DFT results

ordered LaP0.5As0.5 (P4/mmm, No. 123), neutral phosphorus interstitial, 32-atom host supercell, chemical potentials taken from the elemental phases by r2SCAN meta-GGA (remark: doubtful: it includes the strain energy of another functional's geometry) -> energy of formation 1.84 eV
Pt2Pd9Ag intermetallic (P4/mmm, No. 123), neutral platinum monovacancy, 24-atom host supercell, chemical potentials taken from the elemental phases by r2SCAN meta-GGA -> energy of formation 1.26 eV
VNi intermetallic (P4/nmm, No. 129), neutral nickel monovacancy, supercell size: 32 atoms, chemical potential limit: Ni-rich by MS-PBEl (remark: doubtful: it includes the strain energy of another functional's geometry) -> energy of formation 1.91 eV
manganese cobalt boride (MnCoB2) (Pmc2_1, No. 26), neutral manganese monovacancy, 32-atom host supercell, chemical potentials taken from the elemental phases by BEEF-vdW (remark: doubtful: it includes the strain energy of another functional's geometry) -> energy of formation 2.24 eV